Calculated properties

When the gas-phase dissociation AsBr3⁻ → AsBr2⁻ + Br is calculated with ωB97M-V//ωB97X-D3(BJ) (remark: not checked against measurements; a ground state's spin is unsure), the dissociation energy at 0 K is 2.54 eV.